DFT results

[DFT-r2SCAN] tantalum heminitride (Ta2N) (P-3m1), isolated [2-1-10] wire in vacuum, 0.58 nm in diameter,, 6 atoms/cell, cell formula Ta4N2, 300 K, I ∥ wire axis (remark: not checked against measurements; magnetic here, unlike the bulk, perhaps spuriously): ballistic conductance Gb = 4.00 G₀, ballistic conductance per unit cross-sectional area = 1.19 ×10¹⁵ S/m², bulk-normalized ballistic conductance per area = 1.69, conductivity normalised by its bulk value at the same constant τ = 1.81, majority-spin ballistic conductance fraction G_maj/(G_maj + G_min) = 62 %
[PBEsol on rescaled r2SCAN geometries] tantalum mononitride (TaN) (Fm-3m), isolated [100] wire in vacuum, 0.74 nm in diameter,, 18 atoms/cell, cell formula Ta9N9, 300 K, I ∥ wire axis (remark: not checked against measurements): ballistic conductance Gb with EF shifted by -0.2 eV = 6.01 G₀, ballistic conductance Gb with EF shifted by -0.1 eV = 6.00 G₀, ballistic conductance Gb with EF shifted by +0.1 eV = 5.97 G₀, ballistic conductance Gb with EF shifted by +0.2 eV = 5.56 G₀